First-principles data

| crystal | symmetry | system | method | remark | result |
|---|---|---|---|---|---|
| Bi2Sb2As3P | Cm | - | DFT-r2SCAN | - | density 6.996 g/cm³; mean distance to the nearest neighbour 2.701 Å; lattice constant a 8.878 Å; lattice constant b 8.187 Å; lattice constant c 7.108 Å; β of the conventional cell 122.6 ° |
| ScPd₂Zn₃ | P6/mmm | - | DFT-PBEsol | - | bulk modulus 128 GPa |
| La2PdZn | P21/m | Mg substituting for Zn, 1 in 8 | DFT-r2SCAN | - | substitution energy 0.81 eV |
| InAlS₂Se | Cmc2₁ | - | HSE06+D3 | - | volume 23.6 Å³ per atom |
| zirconia (ZrO₂) | P4₂/nmc | rhenium at the zirconium position (Re_Zr), 1 out of 16 | MS-PBEl | doubtful: it includes the strain energy of another functional's geometry | substitution energy 9.07 eV |
| NbCoGe | Pnma | - | SevenNet-l3i5 (machine-learned potential) | - | volume 14.3 Å³ per atom |
| Ti₃AlIr₄Co₁₆ | P-43m | - | DFT-r2SCAN | doubtful | density 10.77 g/cm³; mean distance to the nearest neighbour 2.458 Å; lattice constant a 6.621 Å; mean distance from Ti to its 16 nearest neighbours 2.776 Å; mean distance from Al to its 16 nearest neighbours 2.769 Å |
| FeCoPd₂ (100) surface | I4/mmm | 7.5 Å thick film | DFT (LDA) | - | net magnetic moment 1.40 μB per atom |
| Pb₄SnSe₂STe₂ | Amm2 | - | DFT-PBEsol | doubtful: the gap is so narrow that the bands may be crossed or inverted | calculated band gap 0.09 eV |
| Cs₂GeF₂Br₂Cl₂ | Fmmm | - | AM05 | doubtful: it includes the strain energy of another functional's geometry | energy of mixing from Cs2GeF2Cl4 and Cs2GeF2Br4 in the I4/mmm structure 2.119 meV/atom |
| Hf3Zr3O2 | P1 | - | MACE-MPA-0 (machine-learned potential) | - | shear modulus (Hill average) 57.51 GPa; Young's modulus (Hill average) 153.4 GPa; highest zone-centre vibration of the computed cell 405.4 cm⁻¹; energy of mixing from Zr3O and Hf3O in the R-3c structure 8.238 meV/atom; Poisson's ratio (Hill average) 0.334; longitudinal speed of sound in a polycrystal 4.840 km/s |
| W₅Ir₄Ni | P4/mmm | - | PET-OMat-S (machine-learned potential) | - | elastic constant C44 195.6 GPa; Poisson's ratio (Hill average) 0.277; longitudinal speed of sound in a polycrystal 5.141 km/s; transverse speed of sound in a polycrystal 2.854 km/s; elastic Debye temperature 385.1 K |
| Mg₈Bi | I4/mmm | - | DFT (LDA) | - | calculated band gap 0.00 eV |
| YNi₂Ga (10-10) surface | R-3m | 11.8 Å thick film | DFT-r2SCAN | - | mean distance to the nearest neighbour 2.457 Å; distance between the film's outermost nuclei 10.55 Å; shortest distance between two atoms 2.296 Å |
| CsAgCl₃ | I4/mmm | neutral silver vacancy (V_Ag) (6-fold site), cell size N_atoms = 40 | HSE12s | - | density of states within about 0.4 eV of the Fermi level 0.247 states/eV per atom |
| RhCu₃Al₆ | P3m1 | indium at the aluminum position (In_Al) (site 1 of 6), 1 out of 18 | DFT-HSE06 | - | density of states within about 0.4 eV of the Fermi level 0.158 states/eV per atom |